Simulation summary

| Formula | Case | Method | Remark | Result |
|---|---|---|---|---|
| amorphous In-Ga oxide (In:Ga = 1:1) | O atom (bonded to 1 In and 2 Ga; 2.69 Å from the defect) at an O vacancy holding one H (charge -1; as H on metal; the missing O was bonded to 1 In and 2 Ga; nearest metals Ga at 1.7 Å, In at 2.0 Å, Ga at 3.0 Å, Ga at 3.5 Å and Ga at 3.5 Å) | HSE06 on r²SCAN geometries | such values missed their lab check; a learned potential made the glass; it may ionize in a larger cell; metals trap two of the electrons, and in HSE06 such forms are almost never as stable as charge +1; includes a lasting rearrangement of the glass | quadrupole coupling C_Q of ¹⁷O 5.49 MHz |
| amorphous phase of In-Ga-Zn-O with 1:1:2 cation stoichiometry | O atom (bonded to 3 In and 1 Zn; 2.77 Å from the defect) at an O vacancy (charge +2; the missing O was bonded to 2 In and 2 Zn; nearest metals Zn at 2.3 Å, In at 2.3 Å, In at 2.4 Å, Zn at 2.9 Å and Zn at 3.2 Å) | HSE06 on r²SCAN geometries | such values missed their lab check; a learned potential made the glass; includes a lasting rearrangement of the glass | quadrupole coupling C_Q of ¹⁷O 1.11 MHz |
| a-Ga2O3 | O atom (bonded to 3 Ga; to 2 Ga without the defect; 2.38 Å from the defect) at interstitial H (charge -1; as H on metal; nearest metals Ga at 1.5 Å, Ga at 2.2 Å, Ga at 2.7 Å, Ga at 2.8 Å and Ga at 2.9 Å) | LAK on r²SCAN geometries | such values missed their lab check; a learned potential made the glass; usually not the lowest form at this charge | quadrupole coupling C_Q of ¹⁷O 3.29 MHz |
| In-Ga-O in the amorphous phase (In:Ga at. ratio 3:1) | O atom (neighbours Ga at 1.87 Å (which has 4 O), Ga at 1.94 Å (3 O), In at 2.21 Å (6 O); 3.27 Å from the defect) at an O vacancy (charge 0; the missing O was bonded to 2 In and 2 Ga; nearest metals Ga at 1.5 Å, Ga at 1.7 Å, In at 2.5 Å, In at 2.7 Å and In at 3.6 Å) | HSE06 on r²SCAN geometries | such values missed their lab check; a learned potential made the glass | quadrupole coupling C_Q of ¹⁷O 4.55 MHz; field-gradient asymmetry η 0.67 |
| amorphous phase of In-Ga-Zn-O with 5:1:3 cation stoichiometry | O atom (bonded to 2 In and 2 Zn; 3.65 Å from the defect) at an O vacancy holding two H (charge +2; as one H on metal and a hydroxyl; the missing O was bonded to 2 In and 2 Zn; nearest metals In at 1.9 Å, Zn at 2.1 Å, Zn at 2.2 Å, In at 2.6 Å and Zn at 3.7 Å) | LAK on r²SCAN geometries | such values missed their lab check; a learned potential made the glass | quadrupole coupling C_Q of ¹⁷O 2.23 MHz |
| Ga-Zn-O in the amorphous phase (Ga:Zn at. ratio 2:1) | O atom (bonded to 2 Ga and 1 Zn at 1.85 to 2.00 Å) (the higher in coupling of 2 such), defect-free, quenched sample 8 | LAK on r²SCAN geometries | such values missed their lab check; a learned potential made the glass | quadrupole coupling C_Q of ¹⁷O 5.46 MHz |
| amorphous phase of In-Ga-Zn-O with 3:2:1 cation stoichiometry | O atom (bonded to 2 In and 1 Ga at 1.83 to 2.20 Å), defect-free, quenched sample 5 | LAK on r²SCAN geometries | such values missed their lab check; a learned potential made the glass | quadrupole coupling C_Q of ¹⁷O 4.66 MHz |
| Ga-Zn-O in the amorphous phase (Ga:Zn at. ratio 1:1) | O atom (bonded to 1 Ga and 3 Zn at 1.88 to 2.12 Å), defect-free, quenched sample 7 | LAK on r²SCAN geometries | such values missed their lab check; a learned potential made the glass | quadrupole coupling C_Q of ¹⁷O 1.54 MHz |
| amorphous phase of In-Ga-Zn-O with 1:3:2 cation stoichiometry | O atom (bonded to 1 Ga and 3 Zn; 2.90 Å from the defect) at an O vacancy holding one H (charge +1; as H on metal; the missing O was bonded to 2 Ga and 2 Zn; nearest metals Zn at 1.7 Å, Ga at 1.9 Å, Ga at 2.3 Å, Zn at 2.4 Å and Ga at 3.4 Å) | LAK on r²SCAN geometries | such values missed their lab check; a learned potential made the glass | quadrupole coupling C_Q of ¹⁷O 2.80 MHz |
| InGaZnO4 (amorphous, low density, 4.75 g/cm³) | O atom (bonded to 3 In and 1 Ga; 3.37 Å from the defect) at an O vacancy with one H 3.0 Å away (charge -1; as H on metal; the missing O was bonded to 2 In and 1 Zn; the metals nearest to the vacant site are In at 1.4 Å, In at 2.4 Å, Zn at 2.6 Å, Ga at 3.1 Å and In at 3.7 Å) | LAK on r²SCAN geometries | such values missed their lab check; a learned potential made the glass; metals trap two of the electrons, and in HSE06 such forms are almost never as stable as charge +1 | quadrupole coupling C_Q of ¹⁷O 2.42 MHz |
| In-Ga-O in the amorphous phase (In:Ga at. ratio 1:2) | O atom (bonded to 1 In and 2 Ga; 2.43 Å from the defect) at an O vacancy holding two H (charge +2; as one H on metal and a hydroxyl; the missing O was bonded to 1 In and 2 Ga; nearest metals Ga at 1.9 Å, In at 2.2 Å, Ga at 2.5 Å, Ga at 2.8 Å and Ga at 3.6 Å) | r2SCAN | such values missed their lab check; a learned potential made the glass | quadrupole coupling C_Q of ¹⁷O -3.29 MHz; field-gradient asymmetry η 0.83 |
| In-Zn-O in the amorphous phase (In:Zn at. ratio 1:2) | O atom (bonded to 2 In and 2 Zn; 3.00 Å from the defect) at an O vacancy (charge 0; the missing O was bonded to 2 In and 2 Zn; nearest metals In at 1.5 Å, Zn at 1.9 Å, Zn at 2.4 Å, In at 2.5 Å and Zn at 2.9 Å) | LAK on r²SCAN geometries | such values missed their lab check; a learned potential made the glass; includes a lasting rearrangement of the glass | quadrupole coupling C_Q of ¹⁷O -2.31 MHz |